DFT results

Calculations on Cl replacing C in TaMo3C2N2 in P-6m2, hexagonal (site fraction 1/8) with SCAN+rVV10 yield a density of states within about 0.4 eV of the Fermi energy of 0.272 states/eV per atom.
Calculations on NaInGe in F-43m, cubic with HISS yield a density of states within about 0.4 eV of the Fermi energy of 0.038 states/eV per atom.
Calculations on a neutral Nb monovacancy (site 1 of 2) in HfNb2TiO8 in Pmm2, orthorhombic (calculated in a cell of 24 atoms) with rMS-RPBEl yield a density of states within about 0.4 eV of the Fermi energy of 0.472 states/eV per atom.
With HSE06, we obtain for Br substituting for B (3-fold site) in Ti3B4 in Immm (5% Br) a density of states within about 0.4 eV of the Fermi energy of 0.233 states/eV per atom.
Calculations on Ca2HfIr3 in P63/mmc, hexagonal with HSE06 yield a density of states within about 0.4 eV of the Fermi energy of 0.495 states/eV per atom.
With MS-B86bl, we obtain for a neutral Se monovacancy in Pd3Pb2Se2 in R-3m, rhombohedral (calculated in a cell of 28 atoms) a density of states within about 0.4 eV of the Fermi energy of 0.377 states/eV per atom.
Calculations on a neutral Pt monovacancy in CoPtNiSi6 in P3m1, trigonal (calculated in a cell of 36 atoms) with MS-PBEl yield a density of states within about 0.4 eV of the Fermi energy of 0.232 states/eV per atom.
With PBEsol, we obtain for neutral interstitial In in Ti5In3 in Cmmm, orthorhombic (calculated in a cell of 32 atoms) a density of states within about 0.4 eV of the Fermi energy of 1.128 states/eV per atom.
Calculations on WMo2Ru3 in P-6m2, hexagonal with r2SCAN+SOC yield a density of states within about 0.4 eV of the Fermi energy of 0.861 states/eV per atom.
Calculations on a neutral V vacancy in Nb2VMo in F-43m (32-atom cell) with r2SCAN yield a density of states within about 0.4 eV of the Fermi energy of 1.074 states/eV per atom.
Calculations on B1 indium phosphide with r2SCAN-L yield a density of states within about 0.4 eV of the Fermi energy of 0.484 states/eV per atom.
Calculations on a neutral La monovacancy (site 1 of 2) in La2Pd2PAsO2 in P4mm, tetragonal (calculated in a cell of 32 atoms) with r2SCAN yield a density of states within about 0.4 eV of the Fermi energy of 0.320 states/eV per atom.
Calculations on Nb replacing W (site 1 of 2) in W4MoC5 in P-6m2, hexagonal (site fraction 1/16) with BEEF-vdW yield a density of states within about 0.4 eV of the Fermi energy of 0.213 states/eV per atom.
With r2SCAN+D3(BJ), we obtain for Zr replacing Lu in lutetium polonide in Fm-3m, cubic (site fraction 1/16) a density of states within about 0.4 eV of the Fermi energy of 0.669 states/eV per atom.
With vdW-DF-cx, we obtain for Mg2AuAg in Fm-3m, cubic a density of states within about 0.4 eV of the Fermi energy of 0.271 states/eV per atom.
With HSE03, we obtain for B2 CoAl in Pm-3m a density of states within about 0.4 eV of the Fermi energy of 0.289 states/eV per atom.